Computed values

diamond cubic Si [Fd-3m], Bi on Si's site next to Te on Si's site, net spin 0 μB at charge +1 and 1 μB at charge 0 by r2SCAN (remark: it has rearranged away from the named sites; depends on the cell's size; from an extrapolated curve; such barriers missed their lab check, and real ones can be far lower) => classical barrier for electron capture at charge state +1 (configuration-coordinate diagram) 0.02 eV
wurtzite ZnO [P63mc], Ag on Zn's site next to a vacancy of Zn, net spin 0 μB at charge -1 and 1 μB at charge -2 by r2SCAN (remark: such barriers missed their lab check, and real ones can be far lower) => classical barrier for electron capture at charge state -1 (configuration-coordinate diagram) 0.01 eV, Marcus-theory energy barrier to electron capture, initial charge -1 0.01 eV, Marcus barrier for hole capture in charge state -2 0.06 eV
monoclinic HfO2 [P21/c], vacancy of O next to interstitial H, on the O site with 4 Hf neighbours at a mean 2.20 Å, net spin 1 μB at charge 0 and 0 μB at charge -1, in a metastable form at charge 0 by r2SCAN (remark: one charge is never the lowest (negative U); one vibration describes it poorly; from an extrapolated curve; such barriers missed their lab check, and real ones can be far lower) => classical barrier for electron capture at charge state 0 (configuration-coordinate diagram) 0.15 eV, Marcus-theory energy barrier to electron capture, initial charge 0 0.11 eV
aluminum nitride (AlN), Ca–H defect pair (Ca_Al–H_i), total magnetic moment 1 μB for q = -1 and 0 μB for q = -2 by HISS (remark: one charge is never the lowest (negative U); the pair isn't bound at some charges; such barriers missed their lab check, and real ones can be far lower) => classical barrier for electron capture at charge state -1 (configuration-coordinate diagram) 0.58 eV, Marcus-theory energy barrier to electron capture, initial charge -1 0.70 eV, Marcus barrier for hole capture in charge state -2 0.57 eV
corundum (alumina), C replacing Al (C_Al), total magnetic moment 2 μB for q = +3 and 1 μB for q = +2 by HSE06 (remark: such barriers missed their lab check, and real ones can be far lower) => classical hole capture barrier at charge +2 from the configuration coordinate diagram 0.21 eV
4H-silicon carbide, complex formed by Cl replacing C and vanadium replacing Si, on the quasi-cubic site of C and the quasi-cubic site of Si, net spin 3 μB at charge +1 and 2 μB at charge 0 by HSE06 (remark: the spin is unsure; depends on the cell's size; such barriers missed their lab check, and real ones can be far lower) => classical barrier for electron capture at charge state +1 (configuration-coordinate diagram) 0.07 eV, Marcus-theory energy barrier to electron capture, initial charge +1 0.01 eV
gallium nitride (GaN), Li–Mg defect pair (Li_Ga–Mg_Ga), total magnetic moment 2 μB for q = -1 and 1 μB for q = -2 by r2SCAN (remark: the pair isn't bound at some charges; from an extrapolated curve; such barriers missed their lab check, and real ones can be far lower) => classical barrier for electron capture at charge state -1 (configuration-coordinate diagram) 1.40 eV, classical hole capture barrier at charge -2 from the configuration coordinate diagram 0.20 eV
HZO (HfZrO4) [Pc], Si–vacancy defect pair (Si_Hf–V_O), O position, neighbour shell 2 Hf + 1 Zr averaging 2.11 Å, spin moment 0 μB at q = 0, 1 μB at q = -1, metastable at q = 0 by DD-r²SCAN (remark: one vibration describes it poorly; from an extrapolated curve; such barriers missed their lab check, and real ones can be far lower) => classical barrier for electron capture at charge state 0 (configuration-coordinate diagram) 0.03 eV
c-boron arsenide, H in an interstitial position (H_i), total spin moment of 1 μB in the 0 charge state and 0 μB in the -1 charge state, with a metastable structure in the -1 charge state by DD-r²SCAN (remark: such barriers missed their lab check, and real ones can be far lower) => classical barrier for electron capture at charge state 0 (configuration-coordinate diagram) 0.15 eV, Marcus-theory energy barrier to electron capture, initial charge 0 0.06 eV
monoclinic gallium oxide, C–vacancy defect pair (C_O–V_O), 3-fold Ga-coordinated O site (mean distance 1.91 Å) and 4-fold Ga-coordinated O site (mean distance 2.01 Å), total magnetic moment 0 μB for q = 0 and 1 μB for q = -1 by HSE06 (remark: one charge is never the lowest (negative U); one vibration describes it poorly; the host also self-traps holes; such barriers missed their lab check, and real ones can be far lower) => classical hole capture barrier at charge -1 from the configuration coordinate diagram 2.15 eV
hexagonal lanthanum oxide [P-3m1], N replacing O (N_O), total magnetic moment 0 μB for q = +5 and 1 μB for q = +4 by HSE06 (remark: an unsure charge correction; from an extrapolated curve; such barriers missed their lab check, and real ones can be far lower) => classical barrier for electron capture at charge state +5 (configuration-coordinate diagram) 1.37 eV
gallium phosphide (GaP), Ga self-interstitial (Ga_i), total magnetic moment 0 μB for q = +3 and 1 μB for q = +2 by DD-r²SCAN (remark: such barriers missed their lab check, and real ones can be far lower) => classical hole capture barrier at charge +2 from the configuration coordinate diagram 0.03 eV, Marcus barrier for hole capture in charge state +2 0.03 eV
bixbyite In2O3 [Ia-3], C on O's site next to interstitial H, net spin 1 μB at charge +2 and 0 μB at charge +1 by r2SCAN (remark: it has rearranged away from the named sites; one charge is never the lowest (negative U); the host also self-traps holes; such barriers missed their lab check, and real ones can be far lower) => classical hole capture barrier at charge +1 from the configuration coordinate diagram 0.10 eV
gallium arsenide (GaAs), Fe replacing Ga (Fe_Ga), total magnetic moment 5 μB for q = 0 and 4 μB for q = -1 by DD-r²SCAN (remark: such barriers missed their lab check, and real ones can be far lower) => classical barrier for electron capture at charge state 0 (configuration-coordinate diagram) 1.60 eV, Marcus-theory energy barrier to electron capture, initial charge 0 1.70 eV, classical hole capture barrier at charge -1 from the configuration coordinate diagram 0.88 eV, Marcus barrier for hole capture in charge state -1 0.79 eV
beta-silicon nitride, Mg–Si defect pair (Mg_Si–Si_N), N site, CN = 3 (Si), d_avg = 1.73 Å, M = 1 μB (q = 0), 0 μB (q = -1), metastable at q = 0 by HISS (remark: it has rearranged away from the named sites; such barriers missed their lab check, and real ones can be far lower) => classical barrier for electron capture at charge state 0 (configuration-coordinate diagram) 0.82 eV, Marcus-theory energy barrier to electron capture, initial charge 0 0.55 eV, Marcus barrier for hole capture in charge state -1 1.86 eV